MgCuP (P4/nmm, no. 129) was studied in PET-OMAD-S (machine-learned potential), where its Debye temperature from elastic constants equals 456.3 K.

monoclinic NiP2 was studied in DFT-r2SCAN, where its Debye temperature from elastic constants equals 553.2 K.

Cs2LiInI4 (P2/m, no. 10) was studied in DFT-PBEsol, where its Debye temperature from elastic constants equals 108.0 K.

CsSbO2 (C2/c, no. 15) was studied in DFT-PBEsol, where its Debye temperature from elastic constants equals 169.3 K.

CdAl2GeN4 (I-42m, no. 121) was studied in N12, where its Debye temperature from elastic constants equals 626.8 K.

Within MACE-MPA-0 (machine-learned potential), FeCo3B2 (Fmm2) is found to have a Debye temperature from elastic constants of 649.5 K.

CdHgZn3S5 (R3m) was studied in DFT-PBEsol, where its Debye temperature from elastic constants equals 262.7 K.

Within DFT-PBEsol, NaAlSbH (P63mc, no. 186) is found to have a Debye temperature from elastic constants of 282.0 K.

Within DFT-PBEsol, Al5N2AsSb2 (Cm) is found to have a Debye temperature from elastic constants of 380.2 K.

TlPS2Se2 (P1) was studied in DFT-PBEsol, where its Debye temperature from elastic constants equals 162.5 K.

Within DFT-PBEsol, Hg4SSe3 (Pm) is found to have a Debye temperature from elastic constants of 147.2 K.

Within DFT-r2SCAN, In4C2SSe (I-4, no. 82) is found to have a Debye temperature from elastic constants of 309.4 K.

Within DFT (LDA), CsRb2At3 (P-3m1, no. 164) is found to have a Debye temperature from elastic constants of 95.61 K.

Within DFT-PBEsol, Ba3Se2Te (P-3m1, no. 164) is found to have a Debye temperature from elastic constants of 199.2 K.

Al3Ga2PAs4 (Imm2, no. 44) was studied in PET-OMat-S (machine-learned potential), where its Debye temperature from elastic constants equals 371.8 K.

Within optB88-vdW, Li6TePo2 (Immm, no. 71) is found to have a Debye temperature from elastic constants of 226.1 K.

Ag2Se (Pnma) was studied in DFT-r2SCAN, where its Debye temperature from elastic constants equals 171.6 K. Experimentally, Ag2Se (P212121) has a Debye temperature of 141 K (298 K).

Within HSE03+SOC, SrCaHf2O6 (Imm2) is found to have a Debye temperature from elastic constants of 501.4 K.

RbZnP (P63/mmc) was studied in DFT-PBEsol, where its Debye temperature from elastic constants equals 295.7 K.

Within DFT-PBEsol, Cs2RbTlF4 (P2/m) is found to have a Debye temperature from elastic constants of 170.8 K.

Ba2SnPbO6 (C2/m, no. 12) was studied in DFT-PBEsol, where its Debye temperature from elastic constants equals 323.5 K.

Sr6SnSiO2 (Fm-3m, no. 225) was studied in optPBE-vdW, where its Debye temperature from elastic constants equals 324.1 K.

BeNa2I3Br (Cm, no. 8) was studied in DFT-r2SCAN, where its Debye temperature from elastic constants equals 120.3 K.

ScAlO3 (R3c, no. 161) was studied in vdW-DF3-opt2, where its Debye temperature from elastic constants equals 775.8 K.